DFT results

the gas-phase dissociative ionization e⁻ + Co(SiCl3)(CO)4 → Co(SiCl3)(CO)3 + CO⁺ + 2 e⁻ was studied in PBE0-D3(BJ)//ωB97X-D3(BJ) (remark: not checked against measurements; the double hybrid and the other functionals disagree), where its E<sub>th</sub> (thermochemical, 0 K) equals 15.56 eV.